Computed values

| crystal | space group | case | method | remark | relative energy E_rel (reference: P63/mmc structure) [meV per atom] |
|---|---|---|---|---|---|
| hexagonal HfN | P63/mmc | relaxed from the NiAs structure type | RPA@r2SCAN | - | 352.3 |
| Pd | Im-3m | - | PET-MAD-S 1.6 (machine-learned potential) | - | 31.13 |
| wurtzite HgTe | P63mc | - | AM05 | - | -147.1 |
| 3R-InSe | - | - | LDA | doubtful: it includes the strain energy of another functional's geometry | -1.26 |